Computed values

We ran DFT-LDA on Hf5TaC4 (C2/m) and found that its magnetic moment is 0.0 μB/atom. When ordered Sn$_{0.5}$Ge$_{0.5}$O$_2$ (Cmmm) is calculated with an optimally tuned hybrid (PBE-based, with a spin-orbit correction), the calculated excess of the least direct gap over the band gap, by the optimally tuned hybrid is 0.00 eV. When a ZnAl$_{10}$O$_{16}$(10-11) slab (R3m) is calculated with r2SCAN+rVV10 (remark: may be polar), the surface energy is 2.0 J/m2. We ran r2SCAN meta-GGA on a Ti$_2$NbGa(010) slab (Cmcm) and found that its work function is 4.5 eV. We ran HSE06 hybrid DFT on monoclinic lanthanum oxyorthosilicate (remark: without LO-TO splitting) and found that its highest zone-center phonon is 1010 cm-1. When ordered Zr$_{0.5}$Ti$_{0.5}$O$_2$ (P2$_1$2$_1$2) is calculated with r2SCAN meta-GGA, the magnetic moment is 0.0 μB/atom. We ran r2SCAN meta-GGA on a Ga$_8$As$_7$N(110) slab (F-43m) (remark: on the Ga3As4 side of (110), next to As and Ga) and found that its barrier to splitting adsorbed H2 in r2SCAN is 0.77 eV, its barrier to splitting gaseous H2 in r2SCAN is 0.719 eV and its transition-state energy for splitting H2 in r2SCAN is 0.72 eV. When a Ti$_3$Ni$_4$(14-50) slab (R-3) is calculated with r2SCAN meta-GGA, the adsorption energy of H by r2SCAN is -0.85 eV. We ran HSE06 hybrid DFT on mullite-type BiMn$_2$O$_5$ and found that its calculated band gap is 2.8 eV. As measured, BiMn2O5 (Pbam) has a band gap of 1.2 eV (approximate value). When B3 beryllium telluride is calculated with r2SCAN+rVV10, the magnetic moment is 0.0 μB/atom. When Ga2GeO5 (Pnnm) is calculated with r2SCAN meta-GGA, the bulk modulus is 132 GPa. We ran r2SCAN meta-GGA on HfZr4N5 (R-3m) and found that its density is 8.50 g/cm³, its energy above competing phases is 18 meV/atom, its cohesive energy is 7.25 eV/atom and its states at Fermi level is 0.37 per eV per atom.